First-principles data

monoclinic ZrO$_2$ in P2$_1$/c, monoclinic, substitutional Cl impurity at the O site next to a substitutional F impurity at the O site (Cl$_\text{O}$–F$_\text{O}$)
functional: PBE0
remark: the host may rearrange around Cl_O(+3)
E$_b$ for Cl$_\text{O}^{3+}$ + F$_\text{O}^{+}$ → (Cl$_\text{O}$–F$_\text{O}$)$^{4+}$ (energy released on pairing): -0.43 eV

Ba2Sc2(B2O5)(BO3)2 in C2/c, neutral B vacancy, site 8f at 0.05 0.33 0.91, B-rich
functional: r2SCAN
E$_f$: 8.06 eV

Al1 Ir1 Mg1 Ti1 (100) surface in F$\bar{4}$3m, cubic, terminated by half a plane of TiAl over MgIr, from the bulk band edges
functional: HSE06
valence band maximum below the vacuum level: 3.93 eV

Sn0.738Ge0.262O2 in P42/mnm, random alloy
functional: r2SCAN
heat of formation: -1.82 eV atom⁻¹

C15 TaCo2 in Fd-3m, dilute Cu solute
functional: r2SCAN
remark: it replaces Ta; with a chemical potential of -0.41 eV for the replaced atom
solution energy relative to the elemental solute: 0.09 eV

Mg3ZnO4 in Cm, O vacancy, site 2a at 0.3 0 0.3
functional: DD-RSH-CAM
remark: further charges may be stable
charge-state transition level (2+/+) referenced to the VBM: 3.69 eV
charge-state transition level (2+/+) under the CBM: 2.71 eV
charge-state transition level (+/0) referenced to the VBM: 4.00 eV
charge-state transition level (+/0) under the CBM: 2.40 eV

B2 RhAl in Pm-3m, (100) surface, ending in half a plane of Rh over Al
functional: r2SCAN
WF: 4.00 eV

C$_9$H$_5$CrNO$_4$ in P2$_1$/c, monoclinic, substitutional F impurity at the O site (F$_\text{O}$), Wyckoff position 4e at (0.45, 0.62, 0.05)
functional: HSE06
charge-state transition level (0/−) referenced to the VBM: 2.16 eV
charge-state transition level (0/−) under the CBM: 0.54 eV